Simulation summary

PET-OMAD-S (machine-learned potential) predicts that a sheet of ordered W0.5Mo0.5Te2 (Pmn21) (layer number N = 1) (remark: doubtful: it includes the strain energy of another functional's geometry) has a formation energy of -0.1 eV/atom.

LDA predicts that ordered Sc0.75Al0.25N (R-3m) (remark: doubtful: it includes the strain energy of another functional's geometry) has a formation energy of -2.1 eV/atom.

PBEsol predicts that Zr2SnGeO8 (I-42m) has a formation energy of -2.6 eV/atom.

rev-vdW-DF2 predicts that a sheet of Sn3Ge5S4Se4 (Pm) (1 layer) has a formation energy of -0.3 eV/atom.

PBE predicts that HfGe2N4 (Fd-3m) has a formation energy of -0.3 eV/atom.

LDA gives a sheet of GeSb2Se2Te2 (R3m) (1 layer) a formation energy of 0.0 eV/atom.

LDA predicts that a sheet of CdSn5O6 (Pm) (layer number N = 1) (remark: doubtful: it includes the strain energy of another functional's geometry) has a formation energy of -1.2 eV/atom.

optB88-vdW predicts that FeCoO4 (P2/m) has a formation energy of -1.3 eV/atom.

LDA gives CoCuAl (F-43m) (remark: doubtful: it includes the strain energy of another functional's geometry) a formation energy of 0.2 eV/atom.

MACE-MPA-0 (machine-learned potential) predicts that Cd2Mg3ZnO6 (P1) has a formation energy of -2.0 eV/atom.

PBEsol gives ordered Hf0.5Zr0.5Se2 (I-4m2) a formation energy of -1.2 eV/atom.

PBEsol gives Pb2LaNbS2O4 (Pmm2) a formation energy of -1.6 eV/atom.